Calculated properties

| Compound | Symmetry | System | Theory | Remark | Result |
|---|---|---|---|---|---|
| Ge1 Sn1 Te2 | R-3m, rhombohedral | - | GGA-PBEsol | - | unit-cell parameter a 4.306 Å; c lattice constant 21.19 Å; ρ 6.538 g/cm^3; average nearest-neighbor distance ⟨dNN⟩ 3.013 Å; minimum distance from Sn to its nearest neighbors 3.128 Å; longest Sn bond length in the first coordination shell 3.128 Å |
| S1 Se1 Zr1 | - | isolated sheet | rSCAN | - | hole eff. mass (directional harmonic avg.) 0.232 m_e |
| Cd1 Se2 Zn1 | R3m, rhombohedral | +1% biaxial strain in the (0001) plane | DFT-LDA | - | strain along the (0001) plane normal -0.788 % |
| C4 Ta1 Ti4 W3 | Cm, monoclinic | +2% biaxial strain in the (001) plane | GGA-PBEsol | - | density of states within about 0.4 eV of the Fermi energy 0.662 states/eV per atom; energy difference ΔE with respect to the unstrained lattice 9.671 meV atom⁻¹; average in-plane normal stress (+ tensile, − compressive) 6.203 GPa |
| GeBiGaSe4 | I-4m2 | at 4 GPa | GGA-PBE | - | relative volume change -6.806 % |
| Eu3 Li2 Ni6 | Im-3m, cubic | - | PBE+U | - | formation enthalpy 0.00 eV per atom |
| Ge1 O8 Si3 | C2, monoclinic | +2% biaxial strain in the (001) plane | HSE06@PBE | - | theoretical VBM–CBM gap 6.76 eV |
| O6 Pb1 Sr1 Ti2 | I4mm, tetragonal | - | MACE-MPA-0 (machine-learned potential) | - | average volume per atom 12.7 Å3/atom |
| Pt4 Y1 Zr1 | F-43m, cubic | - | PET-OMat-S (machine-learned potential) | - | softest optical mode frequency at q = 0 (negative if unstable) -46.12 cm-1 |
| C6 Hf1 Si5 | P3m1, trigonal | - | HSE | - | theoretical direct band gap 2.065 eV |
| Mo1 S2 Se6 W3 | P3m1, trigonal | +0.8% biaxial strain in the (0001) plane | PBE+D3(BJ) | - | theoretical VBM–CBM gap 0.39 eV |
| Cd3 Pt3 Sn2 | Pmm2, orthorhombic | - | GGA-PBEsol | - | formation enthalpy -0.16 eV per atom |
| SiSe2 | Ibam | -3.6% uniaxial strain along [001], other dimensions held | r²SCAN+D3(BJ) | - | theoretical direct band gap 2.179 eV |
| tetragonal SnTiO3 | P4mm | - | GGA-PBEsol | - | softest optical mode frequency at q = 0 (negative if unstable) 72.11 cm-1; average high-frequency dielectric constant 7.085; mean long-wavelength refractive index 2.662; double refraction (ne − no) -0.026 |
| F1 H6 Na1 O6 Te1 | R3, rhombohedral | -2.4% uniaxial strain along [0001], other dimensions held | GGA-PBE | doubtful | hole eff. mass (directional harmonic avg.) 5.834 m_e |
| Cd3 S1 Se2 | Imm2, orthorhombic | - | GGA-PBE | doubtful | total (electronic + ionic) dielectric constant 11.7 |
| aluminium niobate | P-4m2, tetragonal | - | AM05 | - | formation enthalpy -2.59 eV per atom |
| Fe5 Ni2 Pt3 | P2/m, monoclinic | - | DFT-LDA | doubtful | formation enthalpy -0.08 eV per atom |
| Sn1 Te4 Ti1 | P2/m, monoclinic | - | vdW-DF-cx | doubtful: it includes the strain energy of another functional's geometry | formation enthalpy -0.39 eV per atom |
| Ag1 Na1 O1 | F-43m, cubic | -1% biaxial strain in the (001) plane | PET-MAD-S 1.6 (machine-learned potential) | - | energy difference ΔE with respect to the unstrained lattice 1.484 meV atom⁻¹; average in-plane normal stress (+ tensile, − compressive) -1.629 GPa |
| 1T-hafnium disulphide | P-3m1, trigonal | -3% biaxial strain in the (0001) plane, other dimensions held | PBE+D3(BJ) | - | energy difference ΔE with respect to the unstrained lattice 24.12 meV atom⁻¹; average in-plane normal stress (+ tensile, − compressive) -5.878 GPa |
| Ag2 Na1 Nb1 S4 | I-42m, tetragonal | - | DFT-LDA | - | average volume per atom 22.8 Å3/atom |
| Ge1 N4 Si2 | Cc, monoclinic | - | PBE0@PBE | - | theoretical direct band gap 5.589 eV |
| Be1 O2 Zn1 | P3m1, trigonal | - | PET-OMAD-S+D3(BJ) (machine-learned potential) | - | average volume per atom 9.0 Å3/atom |